DFT results

rhombohedral ZnCd5S5Se (R3, No. 146), Br incorporated on the S sublattice (Br(S)) (site 3 of 3), 1 in 10 by DFT-r2SCAN -> a-axis lattice constant 7.224 Å, lattice constant c 20.50 Å, avg. dopant–NN distance (4 neighbors) 2.877 Å, volume change per atom 3.402 %
monoclinic SnY4PTe2 (P2/m, No. 10) by r2SCAN+SOC -> electronic density of states near the Fermi level (within about 0.4 eV) 0.295 states/eV per atom
monoclinic CrRbO3Cl (P21/c, No. 14), neutral Li in an interstitial position (Li(i)), 24-atom cell by LAK -> calculated largest energy gap near the Fermi level 2.328 eV, calculated E_LUMO − E_HOMO 0.000 eV
NaCd2InS4 (Cm) by MACE-MPA-0 (machine-learned potential) -> mean atomic volume 27 Å3/atom
orthorhombic NiMgSi (Pnma, No. 62) by MACE-MPA-0 (machine-learned potential) -> bulk modulus K 106 GPa
hexagonal Ti2ZrN3 (P-62c, No. 190) by MS0 -> ΔH_f -1.4 eV per atom
orthorhombic AuWTa2 (Ama2, No. 40) by optB88-vdW -> electronic density of states near the Fermi level (within about 0.4 eV) 1.071 states/eV per atom
(100) orthorhombic InAuSr surface (Pnma, No. 62), 3.8 Å film by DFT-r2SCAN -> average nearest-neighbor distance 2.897 Å, film thickness measured between the outermost atomic centers 2.859 Å, minimum atomic pair distance r_min 2.784 Å
MgZn6O7 (Cm), neutral Zn vacancy (site 4 of 6), 28-atom cell, from the pure elements by DFT-PBEsol -> E_f 5.6 eV
(100) tetragonal Cu5Pt4 surface (I4/mmm, No. 139), 11.8 Å film by DFT-r2SCAN -> average nearest-neighbor distance 2.539 Å, film thickness measured between the outermost atomic centers 10.50 Å, minimum atomic pair distance r_min 2.464 Å
LaFeO3 (R-3c), (11-20) surface, 10.9 Å film by DFT-HSE06 -> magnetic moment 1.0 μB/atom
tetragonal Al2Ca3O6 (I4/mmm, No. 139), S incorporated on the O sublattice (S(O)) (next to 1 Al), 1 in 30 by DFT-r2SCAN -> a-axis lattice constant 3.667 Å, lattice constant c 19.21 Å, average nearest-neighbor distance at the doped site 2.197 Å, volume change per atom 2.363 %
tetragonal Ti4O5 (I4/m, No. 87), Ag incorporated on the Ti sublattice (Ag(Ti)), 1 in 16 by MGGAC -> electronic density of states near the Fermi level (within about 0.4 eV) 0.335 states/eV per atom
cubic WK3S4 (I-43m, No. 217) by MACE-MPA-0 (machine-learned potential) -> ΔH_f -1.0 eV per atom
(110) tetragonal NiPt3Fe4 surface (P4/mmm, No. 123), 7.5 Å film by HSEsol -> calculated E_gap 0.0 eV
TaMn2Ge (P4/mmm), Hf substituting for Ta, 1 in 8 by DFT-r2SCAN (remark: doubtful: it includes the strain energy of another functional's geometry) -> ΔE_sub -0.2 eV